Calculated properties

formula	space group	system	theory	remark	result
monoclinic In₃GaTe₂Se₂	C2	-	DFT (r2SCAN)	-	direction-averaged hole mass mh (harmonic mean) 0.390 m_0
In2AlGaO6	R3	-	DFT-PBEsol	doubtful	direction-averaged hole mass mh (harmonic mean) 1.911 m_0
rhombohedral Al₄P₂AsSb	R3m	-	r²SCAN+D3(BJ)	-	direction-averaged hole mass mh (harmonic mean) 0.278 m_0
anti-Ruddlesden-Popper Sr₄Sb₂O	I4/mmm	-	DFT-PBE	-	direction-averaged hole mass mh (harmonic mean) 0.265 m_0
tetragonal CsPbICl₂	P4/mmm	-	DFT (r2SCAN)	-	direction-averaged hole mass mh (harmonic mean) 0.190 m_0
cubic copper silver chloride Cu₃AgCl₄	P4̄3m	-	DFT (LDA)	doubtful: the gap is so narrow that the bands may be inverted	direction-averaged hole mass mh (harmonic mean) 0.581 m_0
tetragonal gallium aluminum indium arsenide Ga₈AlInAs₁₀	P4̄	-	PBE+D3(BJ)	-	direction-averaged hole mass mh (harmonic mean) 0.068 m_0
orthorhombic lead dibromide (PbBr₂)	Pnma	two-dimensional crystal, number of layers: 1	DFT (LDA)	doubtful	direction-averaged hole mass mh (harmonic mean) 1.496 m_0
rhombohedral BaSr₂Zr₂Nb₂O₁₂	R3m	-	DFT-PBEsol	-	direction-averaged hole mass mh (harmonic mean) 1.328 m_0
monoclinic In₂TeSe	C2/m	-	r²SCAN+D3(BJ)	-	direction-averaged hole mass mh (harmonic mean) 0.301 m_0
triclinic yttrium lutetium niobium oxide YLuNb₂O₈	P1	-	DFT-PBEsol	doubtful	direction-averaged hole mass mh (harmonic mean) 2.401 m_0
BaCaHfZrO6	I-4	-	DFT (LDA)	doubtful	direction-averaged hole mass mh (harmonic mean) 1.287 m_0
monoclinic scandium indium yttrium nitride Sc₃In₃Y₂N₈	Pm	-	DFT (r2SCAN)	doubtful	direction-averaged hole mass mh (harmonic mean) 0.548 m_0
monoclinic cadmium zinc mercury telluride Cd₄ZnHgTe₆	Pm	-	PBEsol+D3	-	direction-averaged hole mass mh (harmonic mean) 0.126 m_0; ΔH_mix relative to Cd₂HgTe₃ (Pm) and Cd₂ZnTe₃ (Pm) 2.382 meV atom⁻¹
monoclinic Bi₄S₅Te	C2/m	-	DFT (LDA)	-	direction-averaged hole mass mh (harmonic mean) 0.327 m_0
Sn3Si3N8	Pm	-	DFT-PBEsol	doubtful	direction-averaged hole mass mh (harmonic mean) 2.096 m_0
monoclinic SnPtS₂Se₂	P2/m	two-dimensional crystal, 2 monolayers	DFT (LDA)	-	direction-averaged hole mass mh (harmonic mean) 0.621 m_0
Rb2ClI	P4/mmm	-	r²SCAN+rVV10	doubtful	direction-averaged hole mass mh (harmonic mean) 0.965 m_0
1T-HfS2	P-3m1	sheet, 2 layers	optB88-vdW	-	direction-averaged hole mass mh (harmonic mean) 0.271 m_0
monoclinic W₂SSe₃	C2/m	two-dimensional crystal, number of layers: 1	PBE+D3(BJ)	-	direction-averaged hole mass mh (harmonic mean) 0.452 m_0
monoclinic Cd₂Al₄Se₃S₅	Cm	-	DFT (LDA)	doubtful	direction-averaged hole mass mh (harmonic mean) 0.583 m_0
monoclinic WSSe	Cm	two-dimensional crystal, 3 monolayers	r²SCAN+D3(BJ)	-	direction-averaged hole mass mh (harmonic mean) 0.858 m_0
rhombohedral scandium indium gallium oxide Sc₂InGaO₆	R3	-	DFT-PBEsol	doubtful	direction-averaged hole mass mh (harmonic mean) 1.445 m_0
monoclinic cadmium hafnium tin oxide Cd₂HfSnO₆	Cm	-	DFT-PBEsol	doubtful	direction-averaged hole mass mh (harmonic mean) 2.384 m_0